We ran r²SCAN+rVV10 on t-phase HfO2 (space group P42/nmc) with 6.25 cation% Ti (coherent with the (111) plane of the polar phase at 0% biaxial strain, in its own most stable orientation, one SQS supercell (Hf30Ti2O64)) and found that its mean Bader net atomic charge on titanium is 2.34 e, its mean Bader net atomic charge on hafnium is 2.74 e and its mean Bader net atomic charge on oxygen is -1.36 e.
When non-polar orthorhombic (Pbcn) Hf0.5Zr0.5O2 with Ti on 9.38% of the cation sites (stress-free, one quasi-random Zr15Hf14Ti3O64 cell) is calculated with r²SCAN+rVV10, the mean Bader net atomic charge on titanium is 2.38 e, the mean Bader net atomic charge on hafnium is 2.73 e, the mean Bader net atomic charge on zirconium is 2.70 e and the mean Bader net atomic charge on oxygen is -1.34 e.